Within transition-state theory with Eckart tunneling on r²SCAN-D4//ωB97X-D3(BJ), the gas-phase ligand exchange SiBr4 + Al(N(CH3)2)3 → SiBr3N(CH3)2 + Al(N(CH3)2)2Br (remark: not checked against measurements) is found to have a common logarithm of the high-pressure limiting rate coefficient in cm³ molecule⁻¹ s⁻¹ at 100 °C of -18.4, a common logarithm of the high-pressure limiting rate coefficient in cm³ molecule⁻¹ s⁻¹ at 200 °C of -17.9, a common logarithm of the high-pressure limiting rate coefficient in cm³ molecule⁻¹ s⁻¹ at 300 °C of -17.5 and a common logarithm of the high-pressure limiting rate coefficient in cm³ molecule⁻¹ s⁻¹ at 400 °C of -17.2. Within r²SCAN ΔSCF on r²SCAN+rVV10 geometries, a Si atom (in SiH3; bonded to 3 H, and to O of the surface) of reacted SiH3Cl (split into SiH3 (on O) and Cl (on Hf)) on amorphous HfO$_2$ with a surface OH density of 6.7 nm⁻² (θ = 0.84 nm⁻²) (remark: not checked against measurements; one small patch, and a learned potential made the glass; other products may be lower) is found to have a Si 2p3/2 photoelectron binding-energy shift ΔE$_b$, taking Si bonded to 3 H and Cl in gaseous SiH$_3$Cl as zero of -2.21 eV, a ΔE$_i$ of the Si 2p3/2 level w.r.t. Si bonded to 3 H and Cl in gaseous SiH$_3$Cl of -1.21 eV and a ΔE$_{FS}$(Si 2p3/2) vs. Si(3 H, Cl) in SiH$_3$Cl(g) of -1.00 eV. A C atom (in C4H10AlO; bonded to 3 H and Al) of the adsorbed product of the step O-H* + AlMe2(OiPr) → O-AlMe(OiPr)* + CH4 on hydroxylated wurtzite ZnO(0001) surface with 5.6 OH per nm² in bridge sites (θ = 0.92 nm⁻²) was studied in PBEsol ΔSCF on r²SCAN+rVV10 geometries (remark: not checked against measurements; the slab has an unscreened polarization field; the product may have lower forms), where its C 1s BE shift from the gas-phase DMAI value for C with bonds to 3 H and Al equals -2.85 eV. the reaction AlH(N(CH3)2)2* → AlH(N(CH3)2)* + N(CH3)2* on Al/Cu-terminated θ-CuAl2(101) was studied in r²SCAN+rVV10//rev-vdW-DF2 (remark: this method puts whole depositions too far uphill), where its ΔE$_{rxn}$ (species adsorbed separately) equals 0.02 eV. the reaction Hf(HN(CH3)2)(N(CH3)2)3(NH)* → Hf(N(CH3)2)3(NH)* + HN(CH3)2* on Hf/N-terminated HfN(100) was studied in RPBE//rev-vdW-DF2 (remark: this method puts whole depositions too far uphill), where its ΔE$_{rxn}$ (species adsorbed separately) equals -0.98 eV. Within HSE06, a nearest-neighbor Mg$_{Ti}$–Y$_{Ti}$ pair in anatase TiO$_2$ in I4$_1$/amd (lowest-energy configuration for each charge state) (remark: an unsure charge correction; the pair may not be bound; not checked against measurements) is found to have a ΔE$_f$ (q = -3, E$_F$ = E$_{VBM}$) at a hydrostatic volume change ΔV/V$_0$ = +1.5% of -397 meV, a strain-induced shift in formation energy under +2% in-plane biaxial strain on (001), q = -3, E$_F$ = E$_{VBM}$ of -751 meV and an E$_{form}$(ε = +1%) − E$_{form}$(ε = 0), uniaxial σ ∥ [100], q = -3, E$_F$ = E$_V$, lowest-energy orientation of -151 meV. Within r²SCAN, a nearest-neighbor N$_{O}$–Zr$_{La}$ pair in hexagonal La$_2$O$_3$ in P$\bar{3}$m1 (charge -2, at a 6-fold site of O, Cs symmetry, atom: the defect's N, with 1 Zr, 5 La and 4 O as neighbours) is found to have an on-site force constant along the stiffest axis (all other atoms fixed) of 12.5 eV/Å², a middle eigenvalue of the on-site force-constant matrix with all other atoms held fixed of 6.21 eV/Å² and a self-force constant along the softest principal axis with the rest of the lattice frozen of 5.24 eV/Å². Within harmonic transition-state theory on optB88-vdW//rev-vdW-DF2, the formation of Ir(CH$_2$CHCH$_2$)$_2$* and CH$_2$CHCH$_2$* from Ir(CH$_2$CHCH$_2$)$_3$* on iridium (111) precovered with NH at an areal density of 5.6 × 10¹⁴ cm⁻² (periodic surface cell of 1.61 square nanometres) (remark: the same calculation in rev-vdW-DF2 missed its lab check on clean surfaces' barriers; the layer has a lower arrangement that the search missed; the search may have missed a lower arrangement of the layer; no saddle, and the path may rise further; may be too fast, as any rise to the separated fragments isn't counted) is found to have a log10(k$_1$/s⁻¹), forward step, T = 200 °C of 3.8, a log10(k$_1$/s⁻¹), forward step, T = 300 °C of 5.2 and a log10(k$_1$/s⁻¹), forward step, T = 400 °C of 6.2. A Tc substitutional on Ga in IGZO in P2/m, #10 (Ga and Zn ordered in rows, charge 0, spin 2, about Cs symmetry, nucleus: In with 6 O at 2.14 to 2.22 Å, 3.64 Å from the atom with the most spin, mean of 2 alike) was studied in r²SCAN on HSE06 geometries (remark: the isotropic part lacks core polarization), where its A$_{iso}$(¹¹⁵In) equals 26.6 MHz and its ¹¹⁵In dipolar hyperfine coupling T (A∥ = A$_{iso}$ + 2T) equals 1.07 MHz. Within PBEsol on r²SCAN geometries, an extra Ru atom in amorphous MgAl2O4 (charge +3, Fermi level at mid-gap, mean over cells' lowest sites) (remark: not checked against measurements; a learned potential made the glass) is found to have a heat of solution relative to bulk Ru of 5.11 eV and a solution energy relative to a free Ru atom of -2.66 eV. Within r²SCAN ΔSCF on r²SCAN+rVV10 geometries, a C atom (bonded to O and Co; C-O 1.17 Å, C-Co 1.74 Å; one of 2 alike) of intact adsorbed dicobalt hexacarbonyl tert-butylacetylene on bare (0001) surface of α-Al$_2$O$_3$ (θ = 0.73 nm⁻²) (remark: not checked against measurements; a bond of the surface opens) is found to have an initial-state part of the C 1s shift (relative to C bonded to O and Co in gaseous CCTBA, a mean over 6 such atoms) of 1.44 eV. N vacancy close to the GaN(1$\bar{1}$00)/Si$_3$N$_4$ interface (depth in GaN = 0.5 Å relative to interface 2, first-shell neighbours 3×Ga, 1×Si) was studied in HSE06 (remark: one site in one model), where its net spin moment of the cell at charge -3 equals 0.00 μ_B and its closest Si···Ga approach across the vacancy at charge state -3 equals 2.33 Å.